When the point defect Br_Se (site 5 of 7) in W2Ta2Se7Te (P3m1) (1 out of 21) is calculated with PET-OMAD-S (machine-learned potential) (remark: doubtful: it includes the strain energy of another functional's geometry), the substitution energy is 0.94 eV.

When the point defect Hf_Nb in Al5CuNbTi (P4/mmm) (1 out of 4) is calculated with DFT-r2SCAN, the substitution energy is 0.24 eV.

When Al substituting for Ni (next to 3 As and 3 Se) in Ni4As3Se5 (R3) (1 in 8) is calculated with DFT-PBEsol, the substitution energy is 0.04 eV.

We ran optB88-vdW on the point defect In_Pt in PtTaSe4 (P-3m1) (1 out of 4) (remark: doubtful: it includes the strain energy of another functional's geometry) and found that its substitution energy is 0.17 eV.

We ran PET-OMAD-S+D3(BJ) (machine-learned potential) on the point defect C_P in Ga3PAs2 (P3m1) (1 out of 4) and found that its substitution energy is 2.59 eV.

When the point defect Zn_Al (site 3 of 4) in Al4TeSeS2 (P3m1) (1 out of 16) is calculated with DFT (LDA), the substitution energy is 0.86 eV.

We ran PET-OMat-S+D3(BJ) (machine-learned potential) on the point defect Ge_In (site 1 of 2) in gamma-indium(II) selenide (1 out of 14) and found that its substitution energy is 1.04 eV.

When the point defect Ga_Al (site 2 of 2) in SnAl2Zn3O8 (Cm) (1 out of 4) is calculated with DFT-PBEsol, the substitution energy is 2.76 eV.

When the point defect Ga_Si in ordered Ge1.5Si1.5N4 (R3) (1 out of 6) is calculated with SevenNet-0 (machine-learned potential), the substitution energy is 2.51 eV.

We ran PET-MAD-S 1.6 (machine-learned potential) on the point defect Sb_As in InPd5As (P4/mmm) (1 out of 4) and found that its substitution energy is 0.29 eV.

We ran DFT-PBEsol on the point defect Mn_Ni (site 2 of 2) in Ni3CoSi8 (Pmmm) (1 out of 6) and found that its substitution energy is 0.34 eV.

We ran DFT-PBE on Ta substituting for Zr in ZrTiSi4 (F222) (1 in 6) and found that its substitution energy is 0.04 eV.

We ran DFT-PBE on the point defect Si_Al in AlGa3PAs3 (P1) (1 out of 4) (remark: doubtful) and found that its substitution energy is 1.54 eV.

When Se substituting for P (site 2 of 2) in Ti2P (P31m) (1 in 9) is calculated with DFT-PBEsol, the substitution energy is 0.88 eV.

When the point defect Sc_Ti (site 1 of 2) in Ti3SrBa2O9 (Pm) (1 out of 6) is calculated with DFT-PBEsol (remark: doubtful: it includes the strain energy of another functional's geometry), the substitution energy is 1.26 eV.

When the point defect Al_Si (site 1 of 2) in ZrHfSi2O8 (I-4m2) (1 out of 6) is calculated with MACE-MPA-0 (machine-learned potential), the substitution energy is 1.99 eV.

We ran SevenNet-0 (machine-learned potential) on the point defect Si_P in niobyl phosphate (NbPO5) (P4/nmm) (1 out of 4) and found that its substitution energy is 0.08 eV.

When Sn substituting for Ga in zinc-blende GaSb (F-43m) (1 in 16) is calculated with PBE+D3(BJ) (remark: doubtful: it includes the strain energy of another functional's geometry), the substitution energy is 0.53 eV.

We ran DFT-r2SCAN on F substituting for O (next to 3 Mg and 3 Zn) in Mg2ZnO3 (P-3m1) (under +3% of biaxial strain in the (0001) plane ({111} on the underlying cubic axes), 1 in 12) (remark: doubtful: it includes the strain energy of another functional's geometry) and found that its substitution energy is 1.45 eV.

We ran DFT-PBEsol on the point defect Ba_K (14-fold site) in Au3K3Sb2 (R-3m) (1 out of 12) (remark: doubtful) and found that its substitution energy is -0.67 eV.

We ran DFT (LDA) on the point defect P_Si (site 5 of 5) in ordered Sn0.25Ge0.125Si0.625 (R3m) (1 out of 20) and found that its substitution energy is 0.30 eV.

When the point defect Zn_Ga in gallium monoarsenide (GaAs) (I-4m2) (-3% (001) epitaxial strain, dopant fraction 1/16) is calculated with DFT-PBEsol (remark: doubtful), the substitution energy is 0.50 eV.

When the point defect Sb_Mo (site 1 of 3) in Mo3WS5Se3 (Cm) (1 out of 6) is calculated with DFT-PBE (remark: doubtful: it includes the strain energy of another functional's geometry), the substitution energy is 5.44 eV.

When the point defect Bi_W in MoWSeTe3 (P3m1) (1 out of 4) is calculated with LAK (remark: doubtful: it includes the strain energy of another functional's geometry), the substitution energy is 3.70 eV.